crystal, space group, theory, result
YIrSi3, I4mm, r2SCAN, interband ε2 (0.5 eV) 25; interband ε2 (0.75 eV) 27; interband ε2 (1 eV) 34; interband ε2 (1.25 eV) 24; interband ε2 (1.5 eV) 25; interband ε2 (2 eV) 24
Ba3In3Al2, Cmcm, r2SCAN, interband ε2 (0.5 eV) 27; interband ε2 (0.75 eV) 21; interband ε2 (1 eV) 23; interband ε2 (1.25 eV) 23; interband ε2 (1.5 eV) 23; interband ε2 (2 eV) 23
tetragonal CaPtAuAl2, "P4/nmm, No. 129", r2SCAN, interband ε2 (0.5 eV) 81; interband ε2 (0.75 eV) 71; interband ε2 (1 eV) 46; interband ε2 (1.25 eV) 32; interband ε2 (1.5 eV) 22; interband ε2 (2 eV) 12
TiTa6Ru2, C2/m, r2SCAN, interband ε2 (3 eV) 20; interband ε2 (5 eV) 14
monoclinic SrCu3Si2, "C2/m, No. 12", r2SCAN, interband ε2 (0.5 eV) 58; interband ε2 (0.75 eV) 33; interband ε2 (1 eV) 23; interband ε2 (1.25 eV) 20; interband ε2 (1.5 eV) 18; interband ε2 (2 eV) 12
tetragonal TaV2Al, "P4/mmm, No. 123", r2SCAN, interband ε2 (0.5 eV) 16; interband ε2 (0.75 eV) 26; interband ε2 (1 eV) 30; interband ε2 (1.25 eV) 29; interband ε2 (1.5 eV) 26; interband ε2 (2 eV) 26
tetragonal HfTa2Nb3, "P4/mmm, No. 123", r2SCAN, interband ε2 (3 eV) 15; interband ε2 (5 eV) 18
monoclinic NiPdAs4, "P2_1/c, No. 14", r2SCAN, interband ε2 (3 eV) 26; interband ε2 (5 eV) 8.4
SrCaGa2N2, P4mm, r2SCAN, interband ε2 (0.5 eV) 0.07; interband ε2 (0.75 eV) 3.4; interband ε2 (1 eV) 17; interband ε2 (1.25 eV) 13; interband ε2 (1.5 eV) 6.3; interband ε2 (2 eV) 5.7
trigonal Y2Mg3Ag4, "P-3m1, No. 164", r2SCAN, interband ε2 (3 eV) 8.4; interband ε2 (5 eV) 5.3
monoclinic nickel germanide, "C2/m, No. 12", r2SCAN, interband ε2 (0.5 eV) 65; interband ε2 (0.75 eV) 36; interband ε2 (1 eV) 28; interband ε2 (1.25 eV) 24; interband ε2 (1.5 eV) 21; interband ε2 (2 eV) 18
orthorhombic InSn4Se5, "Immm, No. 71", r2SCAN+rVV10, interband ε2 (0.5 eV) 7.7; interband ε2 (0.75 eV) 39; interband ε2 (1 eV) 21; interband ε2 (1.25 eV) 21; interband ε2 (1.5 eV) 24; interband ε2 (2 eV) 30
YScPt2, P21/m, r2SCAN, interband ε2 (3 eV) 7.9; interband ε2 (5 eV) 12
orthorhombic TiZn, "Pmma, No. 51", r2SCAN, interband ε2 (0.5 eV) 43; interband ε2 (0.75 eV) 25; interband ε2 (1 eV) 22; interband ε2 (1.25 eV) 23; interband ε2 (1.5 eV) 24; interband ε2 (2 eV) 25
La2SnSe, I41/amd, r2SCAN+rVV10, interband ε2 (0.5 eV) 25; interband ε2 (0.75 eV) 20; interband ε2 (1 eV) 17; interband ε2 (1.25 eV) 15; interband ε2 (1.5 eV) 12; interband ε2 (2 eV) 8.8
hexagonal Y5Si3C, "P6_3/mcm, No. 193", r2SCAN, interband ε2 (0.5 eV) 25; interband ε2 (0.75 eV) 17; interband ε2 (1 eV) 26; interband ε2 (1.25 eV) 25; interband ε2 (1.5 eV) 14; interband ε2 (2 eV) 13
orthorhombic Zr2Ir3Si4, "Cmce, No. 64", r2SCAN, interband ε2 (3 eV) 12; interband ε2 (5 eV) 11
monoclinic Y4Pd2In5, "P2/m, No. 10", r2SCAN, interband ε2 (0.5 eV) 86; interband ε2 (0.75 eV) 47; interband ε2 (1 eV) 34; interband ε2 (1.25 eV) 29; interband ε2 (1.5 eV) 20; interband ε2 (2 eV) 15
YMgB, Cmcm, r2SCAN, interband ε2 (0.5 eV) 54; interband ε2 (0.75 eV) 28; interband ε2 (1 eV) 23; interband ε2 (1.25 eV) 23; interband ε2 (1.5 eV) 31; interband ε2 (2 eV) 16
tetragonal Ir2HfAl, "P4/mmm, No. 123", r2SCAN, interband ε2 (0.5 eV) 12; interband ε2 (0.75 eV) 11; interband ε2 (1 eV) 7.1; interband ε2 (1.25 eV) 7.0; interband ε2 (1.5 eV) 8.8; interband ε2 (2 eV) 13
L21 Ru2CrAl, -, r2SCAN, interband ε2 (0.5 eV) 28; interband ε2 (0.75 eV) 12; interband ε2 (1 eV) 21; interband ε2 (1.25 eV) 27; interband ε2 (1.5 eV) 41; interband ε2 (2 eV) 44
monoclinic Sc2GaSi, "P2_1/m, No. 11", r2SCAN, interband ε2 (3 eV) 13; interband ε2 (5 eV) 11
cubic Ba2B12H12, "Fm-3, No. 202", r2SCAN, interband ε2 (3 eV) 0.45; interband ε2 (5 eV) 0.30
tetragonal Sc2NiCu, "P4/mmm, No. 123", r2SCAN, interband ε2 (0.5 eV) 33; interband ε2 (0.75 eV) 15; interband ε2 (1 eV) 11; interband ε2 (1.25 eV) 7.3; interband ε2 (1.5 eV) 4.9; interband ε2 (2 eV) 5.7